Calculated properties

| crystal | functional | remark | Em of the substitutional Cl–Rh vacancy pair along [1-10] [eV] | Em of the substitutional Cl–Rh vacancy pair along [11-4] [eV] | migration activation energy Em of interstitial(cy) Cl parallel to [1-10] [eV] | migration activation energy Em of interstitial(cy) Cl parallel to [11-4] [eV] |
|---|---|---|---|---|---|---|
| Cl migration along the Σ9 (221)[1-10] symmetrical tilt grain boundary in fcc Rh | RPBE | the same calculation in r2SCAN missed its lab check | 1.33 | 1.33 | 0.49 | 2.08 |